{"compound": "NiMn₅Pd₂Pt₄Fe₄", "space_group": "P2/m", "method": "DFT (r2SCAN)", "remark": "not the ground state; doubtful: it relaxed to a cell whose proportions differ from the given one's by over 8%", "volume [Å³/atom]": 14.2}